Calculated properties

## MgZnF₄ (Cmmm), neutral Zn-on-Mg antisite defect, 24-atom supercell, referenced to the pure elements
LDA results
formation energy E_f: 3.96 eV